Computed values

Formula & Functional & Remark & Result \\
\hline
vapor-phase conversion of RhF$_6$ and Al(CH$_3$)$_2$Cl into RhClF$_5$ and Al(CH$_3$)$_2$F by exchange of ligands & CCSD(T)//ωB97X-D3(BJ) & not checked against measurements & reaction enthalpy ΔH$_r$ (298 K) -69.3 kJ mol⁻¹ \\
gas-phase reaction Al(CH3CH(CH2)CH3)2(MeCp) → Al(CH3CH(CH2)CH3)2 + MeCp & rev-vdW-DF2//PBE0-D3(BJ) & not checked against measurements & heat of reaction, ΔH, at 298 K 307.8 kJ mol⁻¹ \\